Crystal & Symmetry & System & Functional & Remark & Density of states N(E) averaged over approximately E$_F$ ± 0.2 eV [states/eV per atom] \\
\hline
Ba$_2$RhPdGa & P4/nmm, no. 129 & - & PBEsol & doubtful & 0.407 \\
AgAl & P63/m & (0001) surface, 9.4 Å film & r2SCAN+rVV10 & - & 0.290 \\
PtIn2 & Fm-3m & (311) surface, 9.6 Å film & HSE12 & - & 0.426 \\
Pd$_2$AuBi (110) surface & Fm$\bar{3}$m, no. 225 & d$_{slab}$ = 7.0 Å & PBEsol & - & 0.403 \\
IrCu2 & P-3m1 & (0001) surface, 12.6 Å film & WC & - & 0.739 \\
BaPdAg$_2$Ga$_4$ (10$\bar{1}$0) surface & R$\bar{3}$m, no. 166 & d$_{slab}$ = 5.1 Å & LDA & doubtful & 0.443 \\
La$_5$SiTe$_4$ (001) surface & I4/m, no. 87 & d$_{slab}$ = 12.7 Å & r2SCAN+SOC & - & 0.520 \\
Zr$_4$NbPd$_3$ (110) surface & P4/mmm, no. 123 & d$_{slab}$ = 4.8 Å & PBEsol & - & 1.318 \\
Ta$_3$W$_2$C$_5$ (010) surface & Immm, no. 71 & d$_{slab}$ = 8.8 Å & rev-vdW-DF2 & - & 0.391 \\
HfZr$_3$CN$_3$ (110) surface & P4mm, no. 99 & d$_{slab}$ = 11.4 Å & r2SCAN+SOC & doubtful & 0.342 \\
Zr$_8$CN$_2$ (010) surface & C2/m, no. 12 & d$_{slab}$ = 3.8 Å & MS-B86bl & - & 1.306 \\
orthorhombic Ti$_3$Sn & - & - & PBEsol & - & 0.954 \\